DFT results

Calculations on MnTi₂S₆ (No. 164) with r²SCAN+rVV10 yield a magnetization M of 0.33 μB per atom.

Calculations on Nb₂RhPt₉ (No. 123) with r²SCAN yield a magnetization M of 0.00 μB per atom.

With r²SCAN, we obtain for LaMgMnGe₂ (No. 119) a magnetization M of 0.72 μB per atom.

With r²SCAN, we obtain for MnFeRhGa (No. 115) a magnetization M of 0.55 μB per atom.

With r²SCAN, we obtain for Sr₄Th₃PuN₈ (No. 166) a magnetization M of 0.25 μB per atom.

Calculations on Ba₆AgTe₂I₃ (No. 12) with r²SCAN+rVV10 yield a magnetization M of 0.00 μB per atom.

With r²SCAN, we obtain for AcNpO₅ (No. 71) a magnetization M of 0.00 μB per atom.

With r²SCAN, we obtain for Rb₂CuPu₃O₁₂ (No. 2) a magnetization M of 0.06 μB per atom.